DFT results

[r2SCAN+rVV10] Mo4Ti3Zr3Te3Se7S10 in P3: formation energy = -1.19 eV/atom
[r2SCAN+U] Ni6SiO8 in Fm-3m: formation energy = -1.60 eV/atom
[DFT (r2SCAN)] ReLiO4 in P-1: formation energy = -2.00 eV/atom; vs experimental value: ReLiO4 (phase not stated): formation enthalpy = -1060.4 kJ/mol (298.15 K)
[DFT (r2SCAN)] Ti3MgC2N2 in P4/mmm: formation energy = -1.17 eV/atom
[DFT (r2SCAN)] Ti23PdBa6O54 in Pm: formation energy = -3.27 eV/atom
[hybrid DFT (HSE06)] Nd2Ti2O7 in Fd-3m: formation energy = -3.40 eV/atom
[DFT (r2SCAN)] Be7Pd9Mg2 in Cmmm: formation energy = -0.57 eV/atom
[r2SCAN+rVV10] MoTe3O12 in P21: formation energy = -1.28 eV/atom
[r2SCAN+rVV10] InLaSeS2 in Pnma: formation energy = -1.58 eV/atom
[DFT (r2SCAN)] Cr3B2 in P4/mbm: formation energy = -0.31 eV/atom
[DFT (r2SCAN)] AlSrLiN2 in P21/c: formation energy = -1.08 eV/atom
[DFT (r2SCAN)] Pt2FeNa in Pnma: formation energy = -0.10 eV/atom
[DFT (r2SCAN)] V5KSe8 in C2/m: formation energy = -1.07 eV/atom
[r2SCAN+rVV10] HfBaN2 in P4/nmm: formation energy = -1.65 eV/atom
[DFT (r2SCAN)] NaMn5Ir4As in P4/nmm: formation energy = -0.51 eV/atom
[r2SCAN+rVV10] InHg2Sr in Cmcm: formation energy = -0.44 eV/atom
[DFT (r2SCAN)] AlBiB2O6 in C2/c: formation energy = -2.38 eV/atom
[DFT (r2SCAN)] Ta2La2O7Cl2 in P42/m: formation energy = -3.25 eV/atom
[DFT (r2SCAN)] Tl2HgSiS4 in I-42m: formation energy = -0.56 eV/atom
[DFT (r2SCAN)] LiNi15Th16N32 in I4/m: formation energy = -1.08 eV/atom
[r2SCAN+rVV10] Al5CsSb4Te2 in I-4m2: formation energy = -0.47 eV/atom
[DFT (r2SCAN)] IrHf2LuGeAs in Pmmn: formation energy = -1.08 eV/atom
[DFT (r2SCAN)] AlZr2Ge2Sb in Cmcm: formation energy = -0.60 eV/atom
[DFT (r2SCAN)] Hg12Mg17 in I-43m: formation energy = -0.13 eV/atom